Computed values

Task: estimate the HSE06 result for BaCoO₆PbU (space group F4̄3m) (remark: doubtful: it includes the strain energy of another functional's geometry).
Answer: ΔE_mix vs. Fm3̄m Ba₂UCoO₆ and Fm3̄m Pb₂UCoO₆ 0.654 meV/atom